DFT results

[DFT-PBE] Fe1 O12 Ta1 V4 [No. 65] (remark: not the ground state): formation energy = -2.29 eV per atom
[DFT-PBEsol] Ir1 Mo1 Ni2 Si4 [No. 6]: formation energy = -0.50 eV per atom
[PET-OMat-S (machine-learned potential)] Mo1 S4 V1 [No. 187] (remark: doubtful: it includes the strain energy of another functional's geometry): formation energy = -0.87 eV per atom
[r2SCAN+rVV10] ferroelectric SnPS3: formation energy = -0.50 eV per atom